| formula | space group | case | theory | result |
|---|---|---|---|---|
| Mg2PdO4(010) slab | #65 | terminated by O over 2 Mg and, on the other side, terminated by PdO2 over O | DFT (r2SCAN) | mean specific surface energy 1.36 J m-2; position of filled surface states above the valence band edge 0.70 eV; bulk CBM minus lowest unoccupied surface-state energy 0.36 eV; average isotropic surface stress (positive = tensile) 1.2 N/m |
| BaLaPd4Sn2(10-11) slab | #187 | terminated by Pd over Pd and, on the other side, terminated by Sn over Pd | DFT (r2SCAN) | mean specific surface energy 0.99 J m-2; average isotropic surface stress (positive = tensile) 0.7 N/m |
| Mg3PdAu2Ga3 | P-62m | (11-21) surface, ending in Pd over Ga and, on the other side, ending in 2 Au over 2 Mg | DFT (r2SCAN) | mean specific surface energy 0.91 J m-2; average isotropic surface stress (positive = tensile) 1.1 N/m |
| NiIr2F9 | P321 | (10-10) surface, ending in NiF over F and, on the other side, ending in F over F and IrF2 | DFT (r2SCAN) | mean specific surface energy 0.73 J m-2; average isotropic surface stress (positive = tensile) -0.4 N/m |
| Sc4Pd3Cu(001) slab | #123 | terminated by Cu over Sc and, on the other side, terminated by Sc over Pd, Sc, Pd, Sc and Pd | DFT (r2SCAN) | mean specific surface energy 1.73 J m-2; average isotropic surface stress (positive = tensile) 1.0 N/m |
| TaNb4Mo5(001) slab | #123 | terminated by Mo over Ta and, on the other side, terminated by Nb over Mo, Nb, Mo, Nb, Mo and Nb | DFT (r2SCAN) | mean specific surface energy 3.43 J m-2; average isotropic surface stress (positive = tensile) 2.1 N/m |
| EuIrSi3(001) slab | #107 | terminated by Ir over 2 Si and, on the other side, terminated by Eu over Si | DFT (r2SCAN) | mean specific surface energy 1.70 J m-2; average isotropic surface stress (positive = tensile) 1.1 N/m |
| Ti8Al4CN3 | P-3m1 | (10-11) surface, ending in Ti over Al, Ti, C, Ti, Al, N and Ti and, on the other side, ending in Al over Ti, Ti, Al, N and Ti | DFT (r2SCAN) | mean specific surface energy 2.02 J m-2; average isotropic surface stress (positive = tensile) 1.7 N/m |
| TiNiGa(11-20) slab | #189 | terminated by 2 Ti over Ga and, on the other side, terminated by Ti over 3 Ni | DFT (r2SCAN) | mean specific surface energy 2.31 J m-2; average isotropic surface stress (positive = tensile) 0.9 N/m |
| Y2MnO4(AsO4) | #119 | (310) surface, terminated by O over O, O, YMn and O and, on the other side, terminated by O over O, O, YAs and O | r2SCAN+U | mean specific surface energy 0.82 J m-2; position of filled surface states above the valence band edge 0.40 eV; average isotropic surface stress (positive = tensile) 1.4 N/m |
| Ag2CuPO4 | P1 | (1-10) surface, ending in Ag over O and, on the other side, ending in O over Cu | DFT (r2SCAN) | mean specific surface energy 0.49 J m-2; average isotropic surface stress (positive = tensile) 0.5 N/m |
| Y2AgAu3Al4(001) slab | #115 | terminated by Y over Au and, on the other side, terminated by Al over AgAu | DFT (r2SCAN) | mean specific surface energy 1.46 J m-2; average isotropic surface stress (positive = tensile) 1.0 N/m |
| Ba3P2(110) slab | #206 | terminated by P over 2 Ba and, on the other side, terminated by Ba2P over Ba | r2SCAN+rVV10 | mean specific surface energy 0.57 J m-2; position of filled surface states above the valence band edge 0.31 eV; average isotropic surface stress (positive = tensile) 0.3 N/m |
| CuVO3(111) slab | #204 | terminated by Cu2O2 (out of Cu4O6) over 3 O and, on the other side, terminated by Cu2O4 (out of Cu4O6) over 3 O | DFT (r2SCAN) | mean specific surface energy 0.59 J m-2; average isotropic surface stress (positive = tensile) -0.6 N/m |
| SmCu4Ag(111) slab | #216 | terminated by 3 Cu over Ag and, on the other side, terminated by Sm over Cu | DFT (r2SCAN) | mean specific surface energy 1.43 J m-2; average isotropic surface stress (positive = tensile) 1.6 N/m |
| Cu2HgSnTe3S(110) slab | #8 | terminated by Te over Cu and, on the other side, terminated by Hg over Te | r2SCAN+rVV10 | mean specific surface energy 0.53 J m-2; average isotropic surface stress (positive = tensile) 0.7 N/m |